{"formula": "the aqueous cleavage of the Si-C bond of Si(OH)3-C≡CH (a cluster model of a low-k film, as made or after a plasma) by OH⁻", "case": "3 further explicit waters, etchant at 1 mol/L, associative path", "xc": "ωB97M-V/SMD//B3LYP-D4", "remark": "this method missed its lab check; the change with temperature is unreliable", "ΔG‡(80 °C, largest rise from reactants or any earlier minimum) [kJ mol⁻¹]": 56.9, "log10 of the Eyring rate constant per bond (s⁻¹) at 80 °C and 1 M etchant": 4.5}
{"formula": "reaction Co(tmeda)* → Co(CH3N(CH3)CH2CHN(CH3)CH3)* + H* on Co(0001)", "case": "tmeda: tetramethylethylenediamine", "xc": "optB88-vdW//rev-vdW-DF2", "remark": "the same calculation in rev-vdW-DF2 missed its lab check; the barrier may be too low, as DFT didn't follow the whole path", "activation energy from the adsorbed reactant [eV]": 1.51}
{"formula": "clean Si-Co-Si trilayer-terminated CoSi2(111)", "case": "F atom (bonded to Si of the surface) of reacted SiF4 (split into F3Si (on Co) and F (on Si)), at a coverage of 0.91/nm²", "xc": "r²SCAN+rVV10", "remark": "other products may be lower", "length of the F-Si bond to the substrate [Å]": 1.61, "vertical distance above the highest heavy atom of the adsorbate-free surface [Å]": 1.5}
{"formula": "amorphous oxide with a metal composition of In:Ga:Zn = 2:1:1", "case": "O atom (neighbours Zn at 1.95 Å (which has 4 O), In at 2.22 Å (5 O), In at 2.22 Å (6 O), Zn at 2.34 Å (5 O)), defect-free, melt-quenched sample 4, broadened by 1 eV, energy scale aligned to the experimental peak of ZnO", "xc": "LAK with a full core hole on r²SCAN geometries", "remark": "not checked against measurements; a learned potential made the glass", "σ_peak (O K-edge absorption, 1st of 2 peaks) [Mb]": 1.21, "σ_peak (O K-edge, 2nd of 2 peaks) [Mb]": 0.80}
{"formula": "zinc blende GaP", "case": "vacancy on the phosphorus sublattice, charge -2, spin 1/2, about C2 symmetry, nucleus: P with 4 Ga at 2.35 to 2.56 Å, 2.56 Å from the atom with the most spin, mean of 2 alike", "xc": "HSE06 hybrid DFT", "remark": "this charge is never the stable one; the isotropic part lacks core polarization", "eigenvalue of A(³¹P) closest to zero [MHz]": 240, "median-magnitude eigenvalue of A(³¹P) [MHz]": 246, "³¹P principal hyperfine coupling constant (largest in magnitude) [MHz]": 279}
{"formula": "gas-phase reaction Bi(NMe2)3 → BiH(NMe2)2 + MeN=CH2", "xc": "ωB97M-V//PBE0-D3(BJ)", "remark": "not checked against measurements", "enthalpy of activation at 298 K (one step) [kJ mol⁻¹]": 215.7, "Δ‡G (one step, 298 K, 1 bar) [kJ mol⁻¹]": 215, "Δ‡G (one step, 500 K, 1 bar) [kJ mol⁻¹]": 214, "Δ‡G (one step, 700 K, 1 bar) [kJ mol⁻¹]": 214}
{"formula": "amorphous InGaZnO4 cooled from the melt at 3 K/ps", "case": "Ga atom (bonded to 4 O; 3.33 Å from the defect) at an O vacancy holding one H (charge +1; as H on metal; the missing O was bonded to 2 In and 1 Ga; nearest metals Ga at 1.9 Å, In at 2.0 Å, In at 2.4 Å, Ga at 3.3 Å and Zn at 3.4 Å)", "xc": "LAK on r²SCAN geometries", "remark": "such values missed their lab check; a learned potential made the glass", "C_Q (e²qQ/h) of ⁷¹Ga [MHz]": -15.6}
{"formula": "a free-standing (010) film of 5 cation layers cut from non-polar orthorhombic (Pbcn) HfO2", "case": "indexed on a 4.9 × 5.7 × 5.2 Å cell, bare", "xc": "HSE06 on r²SCAN+rVV10 geometries", "remark": "this method missed its lab check; the k-mesh can miss a band edge", "mean bulk-based ionization potential (IP) of the top and bottom surfaces [eV]": 8.54}
{"formula": "a-Si3N4 with 4.3 NH2/nm² and 4.3 NH/nm²", "case": "reaction RuCpEt(CO)2 → RuC9H10O2* (in which the surface's Si-N bond parts; RuCpEt(CO)2 = dicarbonyl(cyclopentadienyl)(ethyl)ruthenium) at a full inhibitor layer of acetic acid (bound by AcOH + NH2* → C2H3O2* + NH3; 4.3 per nm²), 1.16 nm² supercell", "xc": "rev-vdW-DF2//r²SCAN+rVV10", "remark": "not checked against measurements; its edge-sharing tetrahedra may be unusually reactive; one patch of a glass that a learned potential made; the slab has a lower form", "apparent activation energy relative to the separated reactants [eV]": 1.00, "Ea from the adsorbed state [eV]": 1.72, "change in transition-state energy due to the inhibitor (inhibited − uninhibited, most favorable site on each) [eV]": 0.61, "reaction energy to the adsorbed products, relative to the separated reactants [eV]": -0.27}
{"formula": "Si2N2O", "sg": "Cmc21", "case": "H migration by the interstitial mechanism, path: the lowest for long-range travel along one line, charge -1", "xc": "HSE06 hybrid DFT", "remark": "not checked against measurements", "diffusion barrier [eV]": 0.94}
{"formula": "gas-phase reaction Ti(NH2)(NMe2)3 → Ti(NH2)(NMe2)2 + NMe2", "xc": "a collision-limit estimate on PBE0-D3(BJ)", "remark": "not checked against measurements", "upper bound on log10(k∞/s⁻¹) at 200 °C": -14.2, "upper bound on log10(k∞/s⁻¹) at 300 °C": -8.3, "upper bound on log10(k∞/s⁻¹) at 400 °C": -4.2}
{"formula": "hydroxylated alpha-Al2O3 (0001) surface with 15.3 bridging OH groups per square nanometre", "case": "reaction O-H* + O-Hf(OH)3* → (O)2Hf(OH)2* + H2O (condensation; following O-H* + HfCl4 → O-HfCl3* + HCl and then O-HfCl3* + H2O → O-HfCl2(OH)* + HCl and then O-HfCl2(OH)* + H2O → O-HfCl(OH)2* + HCl and then O-HfCl(OH)2* + H2O → O-Hf(OH)3* + HCl; the grafted Hf is bonded to one O and two OH of the surface), 1.37 nm² surface cell", "xc": "HSE06-D3(BJ)//r²SCAN+rVV10", "remark": "not checked against measurements", "overall reaction energy, products separated [eV]": 1.62, "ΔE_rxn (separated products, best site found) [eV]": 1.43, "reaction energy to the adsorbed products, before desorption [eV]": 0.29, "desorption energy E_des (gaseous product) [eV]": 1.33}
{"formula": "F⁻ attack on a Si(SiH3)2(OH)-GeH3 cluster representing SiGe with Si–Ge bond rupture in aqueous medium", "case": "3 added explicit waters, c(etchant) = 1 mol/L, along the associative path", "xc": "LC-ωPBE-D3(BJ)/SMD//B3LYP-D4", "remark": "this method missed its lab check", "complexation free energy at 25 °C (reactant complex minus separated reactants) [kJ mol⁻¹]": 19.4, "activation free energy from the separated reactants to the first transition state (Si–F bond formation) at 25 °C [kJ mol⁻¹]": 56.6, "free energy of intermediate 1 (adduct) at 25 °C with respect to the separated reactants [kJ mol⁻¹]": 40.4, "Gibbs energy of the 2nd intermediate with respect to the infinitely separated reactants at 25 °C (bond ruptured, new group attached to the centre) [kJ mol⁻¹]": 50.3, "ΔG(TS3, H transfer) vs. separated reactants at 25 °C [kJ mol⁻¹]": 65.8, "free energy of the product complex with respect to the isolated reactants at 25 °C [kJ mol⁻¹]": -27.0}
{"formula": "the sublimation 2 SnCl2(s) → Sn2Cl4(g)", "case": "chain structure, space group Pnma, 4 formula units per primitive cell", "xc": "rev-vdW-DF2", "remark": "this method missed its lab check on differences between like compounds; this functional's sublimation energies depend on the pseudopotentials", "static-lattice sublimation energy [kJ mol⁻¹]": 164.7, "ΔH_sub(298 K) [kJ mol⁻¹]": 160.3}
{"formula": "F–Cs pair (neutral atoms, isolated)", "case": "state: lowest found, energy reference: free atoms", "xc": "scalar-relativistic LDA", "remark": "not checked against measurements", "V(r = 0.2 Å) [eV]": 8845.1, "V(r = 0.25 Å) [eV]": 5442.4, "V(r = 0.3 Å) [eV]": 3600.9, "V(r = 0.35 Å) [eV]": 2509.0, "V(r = 0.4 Å) [eV]": 1789.8, "V(r = 0.45 Å) [eV]": 1292.5}
{"formula": "tetragonal (P42/nmc) phase of ZrO2 with cation-site Ta on 3.12% of cation sites and anion-site N on 1.56% of anion sites", "case": "no applied stress, one SQS realization with cell contents Zr31TaO63N", "xc": "HSE06 on r²SCAN+rVV10 geometries", "remark": "the same calculation in r2SCAN+rVV10 missed its lab check", "energy referenced to the polar Pca21 structure [meV per formula unit]": 33.3}